Simulation summary

paramontroseite vanadium dioxide; optB86b-vdW+SOC; net magnetic moment 0.33 μB per atom
rhombohedral BiGaF6 (R-3, no. 148), +1% biaxial strain parallel to (11-20), zero out-of-plane strain; GLLB-SC; theoretical band gap 7.51 eV
tetragonal Al3BN2P2 (P-4m2, no. 115), +2.4% biaxial strain parallel to (001); LDA; lowest optical phonon at the zone centre (negative if imaginary) 177.2 cm⁻¹
rhombohedral Ba2CoGa (R3m, no. 160); PET-OMat-S (machine-learned potential); volume 36.4 Å³ per atom
VAu (P4/nmm); PBEsol; density of states within about 0.2 eV of the Fermi level 1.169 states/eV per atom; mean Fermi velocity 2.396 10⁵ m/s; spin polarisation near the Fermi level 10.73 %; shear modulus (Hill average) 44.40 GPa; Young's modulus (Hill average) 123.7 GPa; elastic constant C11 218.0 GPa
Na3AgI3Br (Pm-3m); OFR2; formation energy -1.26 eV per atom
hexagonal YHBrI (P6_3mc, no. 186), uniaxial strain ε = +1% along [0001]; LDA; volume 22.8 Å³ per atom
MnHfH6 (R-3m); HSE06 (remark: without LO-TO splitting); highest zone-center phonon frequency 2018 cm⁻¹